First-principles data

| crystal | space group | system | method | density of states within about 0.4 eV of the Fermi level [states/eV per atom] | spin polarisation near the Fermi level [%] | largest spin moment on one atom [μB] |
|---|---|---|---|---|---|---|
| tetragonal CrFeRh14 | P4/mmm | neutral vacancy on the Rh sublattice (site 2 of 5), supercell of 32 atoms | DFT-PBEsol | 1.225 | 8.22 | 2.696 |